At the DFT-HSE06 level, an O vacancy with added S near the interface of amorphous Al2O3 on amorphous InGaZnO4 (0.4 Å into the amorphous Al2O3 from interface 2) (remark: one site in one model; includes a wider rearrangement of the stack; an unsure charge correction; a lower structure may be missing; not checked against measurements) shows a passivation reaction energy (negative if exothermic) exchanging atoms with orthorhombic S8 (Fermi level at mid-gap of amorphous InGaZnO4) of 0.21 eV and a passivation reaction energy (negative if exothermic) from H2S, releasing H2 (Fermi level at mid-gap of amorphous InGaZnO4) of 0.64 eV.
According to ωB97M-V//r2SCAN+rVV10, adsorption structure of CH₂F₂ on bare, non-hydroxylated α-Al₂O₃(0001) (adsorbed without dissociation, 0.73/nm²) (remark: not checked against measurements) has an adsorption energy (negative if bound) of -0.93 eV.
According to DFT-HSE06, a pair made of an As substitutional and a native Si interstitial (As_Si–Siᵢ) in diamond cubic Si in No. 227 (global-minimum configuration found for each charge state) has a change in formation energy at a hydrostatic volume change of -1.5% (charge +1, Fermi level at the valence band top) of 158 meV, a change in formation energy at a hydrostatic volume change of +1.5% (charge +1, Fermi level at the valence band top) of -155 meV, a change in formation energy at -2% biaxial strain in the (001) plane in the most favourable orientation (charge +1, Fermi level at the valence band top) of 304 meV, a change in formation energy at +2% biaxial strain in the (001) plane in the most favourable orientation (charge +1, Fermi level at the valence band top) of -175 meV, a change in formation energy at -1% strain under uniaxial stress along [110] in the most favourable orientation (charge +1, Fermi level at the valence band top) of 87 meV and a change in formation energy at +1% strain under uniaxial stress along [110] in the most favourable orientation (charge +1, Fermi level at the valence band top) of -100 meV.
At the r2SCAN+rVV10 level, initially bare rutile SnO2(110), after adsorbing 1.6 HCl per nm² (1.29 nm² cell) (remark: sensitive to the slab's thickness) shows a mean Bader charge before the modification (surface O bonded to 1 H of the added atoms) of -1.22 e, a mean Bader charge after the modification (surface O bonded to 1 H of the added atoms) of -1.26 e, a mean length of the intact back bonds to Sn before the modification (surface O bonded to 1 H of the added atoms) of 1.978 Å and a mean length of the intact back bonds to Sn after the modification (surface O bonded to 1 H of the added atoms) of 2.107 Å.
According to HISS, an O vacancy defect (Vac_O) in C-type Y₂O₃ (total magnetic moment 1 μB for q = +1 and 0 μB for q = 0) (remark: the host also self-traps holes; such values missed their lab check) has a vertical emission energy if radiative (hole capture at charge 0) of 3.99 eV and a vertical photoionization energy (hole release from charge +1) of 5.62 eV.
At the PBEsol on r2SCAN+rVV10 geometries level, an orthorhombic (Pca2_1) Hf₀.₅Zr₀.₅O₂(001) ferroelectric capacitor with Mo(110) electrodes at zero bias (8 cation planes thick, ordered alloy, bcc Mo strained to fit the film, abrupt single-domain model, polarization counted from cubic fluorite, with 1 O added for each outermost cation at its top interface, polarized away from the top interface) (remark: not checked against measurements; includes any change in the interface's reconstruction) shows an energy change from the stoichiometric interface (relative to O2 at 0 K, uncorrected) of -3.76 eV per O added.
According to HSE06 + Boltzmann transport with a constant mean free path, fcc Ca in No. 225 (cell and coordinates from the r²SCAN meta-GGA) (remark: the same calculation in r2SCAN missed its lab check) has an ordinary weak-field Hall coefficient at 295 K (negative if electron-like) of -0.236 ×10⁻¹⁰ m³/C.
At the ωB97M-V//ωB97X-D3(BJ) level, loss of Cl⁻ from gaseous HfCl₂Br₂⁻ to give HfClBr₂ (remark: not checked against measurements) shows a dissociation energy at 0 K of 2.91 eV.
According to RPBE on rescaled r2SCAN geometries, B trapped at a vacancy of Al in Ni3Al in Pm-3m (B next to 8 Ni, including the vacancy's formation, B taken from α-rhombohedral B, removed Al referred to the pure element) (remark: not checked against measurements; run without spin, though r2SCAN would give the crystal moments) has a solution energy (without zero-point energy) of 2.41 eV.
At the optB88-vdW//r2SCAN+rVV10 level, the reaction [C2H6N]* + HfCp(OMe)3 → OMe* + [C2H6N]Hf(C5H5)(OMe)2 (HfCp(OMe)3 = (cyclopentadienyl)trimethoxohafnium) at a full inhibitor layer of bis(dimethylamino)dimethylsilane (bound by SiMe2(NMe2)2 → SiC4H12N* + C2H6N*; 1.3 per nm²) on clean W(110) surface (1.48 nm² of surface per supercell) (remark: not checked against measurements) shows a reaction energy (from the separated reactants to the separated products) of 0.25 eV.
At the B2GP-PLYP-D3(BJ)//ωB97X-D3(BJ) level, neutral loss of SiH₃O on electron ionization of gaseous TaCl₄(OSiH₃) (products: TaCl₄⁺ + SiH₃O + 2 e⁻) (remark: not checked against measurements) shows a thermochemical threshold energy at 0 K of 11.97 eV.
According to unimolecular rate theory on ωB97M-V//PBE0-D3(BJ), gaseous CpH (10 Pa in N₂ carrier gas at 100 Pa) (remark: this method missed its lab check on main-group rates; faster routes may be missing) has a log10 of an upper bound on the total one-step unimolecular decomposition rate in s⁻¹ (100 °C) of -30.6, a log10 of an upper bound on the total one-step unimolecular decomposition rate in s⁻¹ (200 °C) of -20.5, a log10 of an upper bound on the total one-step unimolecular decomposition rate in s⁻¹ (300 °C) of -13.9, a log10 of an upper bound on the total one-step unimolecular decomposition rate in s⁻¹ (400 °C) of -9.3 and a temperature at which an upper bound on the total one-step unimolecular decomposition rate reaches 0.01 s⁻¹ of 655 °C.